DFT results

According to r2SCAN+rVV10, Ag3TaSe4 (No. 215) has a bulk modulus of 24 GPa.

According to DFT-r2SCAN, Re5GeB2 (I4/mcm) has a bulk modulus of 322 GPa.

According to DFT-r2SCAN, LiCa2Mg2AlN4 (No. 14) has a bulk modulus of 112 GPa.

According to DFT-r2SCAN, Sr3Lu2Si3O12 (No. 230) has a bulk modulus of 130 GPa.

At the DFT-r2SCAN level, AcB6 (No. 65) shows a bulk modulus of 102 GPa.

According to DFT-r2SCAN, Li2Sr4MgZn3Ga2N8 (No. 1) has a bulk modulus of 105 GPa.

At the r2SCAN+rVV10 level, K5Th4Ir12Si12 (No. 65) shows a bulk modulus of 27 GPa.

According to r2SCAN+U, Ga2MoO6 (P42/mnm) has a bulk modulus of 221 GPa.

According to DFT-PBEsol, HfTi36Si17N18 (No. 187) has a bulk modulus of 193 GPa.

According to r2SCAN+rVV10, Cs10Ge4Te3 (No. 160) has a bulk modulus of 11 GPa.

According to DFT-r2SCAN, Tm4Ir3Pt9 (No. 221) has a bulk modulus of 209 GPa.

At the DFT-r2SCAN level, Zr2Nb3AlGeSi2 (Pnma) shows a bulk modulus of 165 GPa.

At the DFT-r2SCAN level, Sm4Be2Al2O11 (No. 5) shows a bulk modulus of 179 GPa.

According to r2SCAN+rVV10, K2SbOF5 (No. 12) has a bulk modulus of 30 GPa.

According to r2SCAN+rVV10, RbGdO2 (No. 166) has a bulk modulus of 87 GPa.

According to DFT-r2SCAN, ScZr2SnN2 (No. 194) has a bulk modulus of 170 GPa.

According to DFT-r2SCAN, Zn8In3Ga5O20 (No. 1) has a bulk modulus of 165 GPa.

According to DFT-r2SCAN, Ti3C2N (No. 71) has a bulk modulus of 276 GPa.

According to DFT-r2SCAN, LaIrIn (P-62m) has a bulk modulus of 102 GPa.

According to DFT-r2SCAN, Fe2B (No. 70) has a bulk modulus of 234 GPa. Experimentally, Fe2B (I4/mcm) has a bulk modulus of 164 GPa.

At the r2SCAN+U level, NiFe2O4 (P4122) shows a bulk modulus of 198 GPa. Experimentally, NiFe2O4 (Fd-3m) has a bulk modulus of 187.7 GPa (polycrystal, 298 K, adiabatic).

At the r2SCAN+rVV10 level, Zn2SnSiN4 (No. 7) shows a bulk modulus of 182 GPa.

At the DFT-r2SCAN level, Ba2PtAu2 (No. 63) shows a bulk modulus of 49 GPa.

At the DFT-r2SCAN level, BiGa(BO3)2 (No. 167) shows a bulk modulus of 167 GPa.